{"compound": "Cd2MgCl6", "system": "2D form", "method": "LDA", "electron affinity [eV]": 4.2}
{"compound": "LuSBr", "space_group": "No. 59", "system": "neutral hydrogen interstitial (H_i), 24 atoms per supercell", "method": "rVV10", "net spin moment of the cell [μB]": 1, "largest spin moment on one atom [μB]": 0.337}
{"compound": "AlNiPtLa", "space_group": "No. 160", "system": "aluminum-site gallium (GaAl), sublattice concentration 1/8", "method": "vdW-DF2", "remark": "doubtful: it includes the strain energy of another functional's geometry", "substitution energy [eV]": 0.8}
{"compound": "GaSiTe4", "space_group": "No. 82", "system": "gallium-site zinc (ZnGa), sublattice concentration 1/8", "method": "LDA", "remark": "doubtful: it includes the strain energy of another functional's geometry", "substitution energy [eV]": 0.5}
{"compound": "In2YRbI6", "space_group": "No. 146", "method": "LDA", "volume [Å³/atom]": 42}
{"compound": "Al2PAs", "system": "(110) film, about 8 Å thick, with N for the outermost As", "method": "HSE06", "calculated smallest direct gap [eV]": 1.940}
{"compound": "Be3SeS2", "space_group": "C2/m", "method": "HSE06+D3", "mean distance from Se to its 4 nearest neighbours [Å]": 2.233, "mean distance from S to its 4 nearest neighbours [Å]": 2.102}
{"compound": "(110) B1 silver bromide surface", "system": "14.0 Å thick", "experimental value": "AgBr (Fm-3m): ionisation energy = 6 eV (p-type)", "method": "LDA", "ionization energy [eV]": 5.8}
{"compound": "Nb3B4", "space_group": "No. 71", "method": "LDA", "density of states within about 0.2 eV of the Fermi level [states/eV per atom]": 0.298}
{"compound": "Ga2AlPAs2", "space_group": "Imm2", "system": "(010) surface, 4.0 Å film", "method": "vdW-DF2", "remark": "doubtful: it includes the strain energy of another functional's geometry", "surface energy [J/m2]": 0.6}
{"compound": "(100) Co4MgGe6 surface", "space_group": "No. 121", "system": "9.1 Å thick", "method": "PET-OMat-S (machine-learned potential)", "surface energy [J/m2]": 1.6}
{"compound": "SnRu2U2", "space_group": "No. 127", "system": "tin-site zinc (ZnSn), sublattice concentration 1/6", "method": "HSE06", "density of states within about 0.4 eV of the Fermi level [states/eV per atom]": 0.726}